Task: estimate the r2SCAN+rVV10 result for N,N'-diisopropylformamidine adsorbed on α-cristobalite SiO2(101) with 4.9 single silanols per nm² (not dissociated, surface concentration 0.61E14 cm-2).
Answer: shortest hydrogen bond (O-H···N, from the surface's H to the acceptor) 1.50 Å and largest change in C-N bond length on adsorption -0.018 Å

Task: estimate the r2SCAN+rVV10 result for 4-methylamino-3-penten-2-one adsorbed on hydroxylated α-Al2O3(0001), with 15.3 bridging OH per nm² (not dissociated, surface concentration 0.73E14 cm-2).
Answer: shortest hydrogen bond (O-H···O, from the surface's H to the acceptor) 1.87 Å

Task: estimate the r2SCAN+rVV10 result for 1,2,4-triazole adsorbed on β-Si3N4(0001) with 6.0 F and 6.0 NH per nm² (not dissociated, surface concentration 0.67E14 cm-2).
Answer: shortest hydrogen bond (N-H···F, from the adsorbate's H to the acceptor) 2.00 Å, largest change in C-N bond length on adsorption -0.005 Å, largest change in N-H bond length on adsorption 0.004 Å and largest change in N-N bond length on adsorption 0.003 Å